Calculated properties

Task: estimate the GGA-PBEsol result for NiVO₄ (C2/m) (remark: doubtful).
Answer: formation energy -1.7 eV per atom

Task: estimate the HSE result for NiFe₈Pt₃ (P2/m).
Answer: formation energy -0.4 eV per atom